First-principles data

## Cr2N in No. 60
r2SCAN results
DOS near E_F (about ±0.4 eV): 1.079 states/eV per atom
isotropic shear modulus μ (Hill approximation): 129.3 GPa
Hill-averaged Young's modulus: 339.2 GPa
Poisson's ratio (Voigt–Reuss–Hill average): 0.312
v_L (polycrystal): 8.268 km s⁻¹
polycrystalline shear wave velocity: 4.320 km s⁻¹
lab value: Cr2N (hexagonal, P-31m): Young's modulus = 313.8 GPa

## CuZn7 in No. 166
r2SCAN results
DOS near E_F (about ±0.4 eV): 0.260 states/eV per atom

## Ga3La5 in No. 193
r2SCAN results
DOS near E_F (about ±0.4 eV): 1.022 states/eV per atom

## Ta3Nb4Rh6 in R-3m
PBEsol results
DOS near E_F (about ±0.4 eV): 0.859 states/eV per atom

## monoclinic NbTe2
TASK results
DOS near E_F (about ±0.4 eV): 0.360 states/eV per atom

## CoIn2O6Sr2 in No. 12
PBEsol+SOC results
DOS near E_F (about ±0.4 eV): 0.284 states/eV per atom
maximum local spin moment: 2.554 μB
maximum magnitude of the site-projected orbital moment: 0.138 μB

## Ba3MnO6Sb2 in No. 164, at 6 GPa
r²SCAN+rVV10 results
DOS near E_F (about ±0.4 eV): 0.163 states/eV per atom
spin polarization around the Fermi energy: 28.36 %
maximum local spin moment: 4.293 μB

## Co2RhSc3 in No. 123
PBEsol results
DOS near E_F (about ±0.4 eV): 0.495 states/eV per atom

## Li2O8TaTi3 in No. 212
PBEsol results
DOS near E_F (about ±0.4 eV): 0.465 states/eV per atom
isotropic shear modulus μ (Hill approximation): 61.50 GPa
Hill-averaged Young's modulus: 159.8 GPa
elastic stiffness c11: 194.3 GPa
elastic stiffness c12: 101.8 GPa
elastic stiffness c44: 74.38 GPa

## PdRu3Sc4 in No. 139
LDA results
DOS near E_F (about ±0.4 eV): 0.612 states/eV per atom

## C26H12Br4GaS14 in No. 11, -0.8% biaxial strain in the (001) plane
SOGGA results
DOS near E_F (about ±0.4 eV): 0.053 states/eV per atom

## ReS7TeW3 in No. 156
LDA results
DOS near E_F (about ±0.4 eV): 0.299 states/eV per atom

## ordered Cu2SnSe0.5S0.5Te2 in No. 8, on the lattice of Cu4Ge2SeSTe4
MS-B86bl results
DOS near E_F (about ±0.4 eV): 0.200 states/eV per atom

## MoRh in No. 51
r2SCAN results
DOS near E_F (about ±0.4 eV): 0.653 states/eV per atom

## Ca2NbO3 in No. 12
r2SCAN results
remark: doubtful: a missing or small moment may come from starting with too little spin, or none
DOS near E_F (about ±0.4 eV): 0.418 states/eV per atom

## Cr5Nb6Ni in No. 71, -2.4% uniaxial strain along [001]
r2SCAN results
DOS near E_F (about ±0.4 eV): 0.901 states/eV per atom
total energy per atom referenced to zero strain: 3.717 meV per atom
stress along the uniaxial loading direction (positive for tension): -3.688 GPa

## AlMo2TaW2 in No. 139
PBEsol results
DOS near E_F (about ±0.4 eV): 0.868 states/eV per atom

## Ni7Pd5 in No. 65
HSE06 results
remark: doubtful: the cell isn't fully relaxed
DOS near E_F (about ±0.4 eV): 0.331 states/eV per atom
spin polarization around the Fermi energy: -23.73 %
maximum local spin moment: 1.352 μB

## Ni4Mo3WSe16 in C2
BEEF-vdW results
DOS near E_F (about ±0.4 eV): 0.651 states/eV per atom

## Fe14MnSi in No. 65, +2.25% uniaxial strain along [100], other dimensions held
r2SCAN results
DOS near E_F (about ±0.4 eV): 0.699 states/eV per atom
spin polarization around the Fermi energy: -16.12 %
maximum local spin moment: 2.609 μB

## NpSb2 in No. 64
HSE06 results
DOS near E_F (about ±0.4 eV): 0.326 states/eV per atom
spin polarization around the Fermi energy: 26.19 %
maximum local spin moment: 3.692 μB
lab value: ordered moment = 1.9 μB (LaSb2 type, for Np)

## Np2Te5 in No. 137, +1% uniaxial strain along [110]
PBEsol results
DOS near E_F (about ±0.4 eV): 1.974 states/eV per atom
spin polarization around the Fermi energy: 87.36 %
total energy per atom referenced to zero strain: 0.395 meV per atom
stress along the uniaxial loading direction (positive for tension): 0.515 GPa

## Fe7Ni3PdPt3 in No. 99, on the lattice of Fe7Co3PdNi3
PBEsol results
DOS near E_F (about ±0.4 eV): 0.921 states/eV per atom
spin polarization around the Fermi energy: -33.24 %
isotropic shear modulus μ (Hill approximation): 139.9 GPa
Hill-averaged Young's modulus: 369.0 GPa
elastic stiffness c11: 555.0 GPa
elastic stiffness c12: 164.8 GPa

## FePdPt2Ni4 in P-4m2, at 3 GPa
r2SCAN results
DOS near E_F (about ±0.4 eV): 0.823 states/eV per atom
spin polarization around the Fermi energy: -65.19 %
maximum local spin moment: 3.204 μB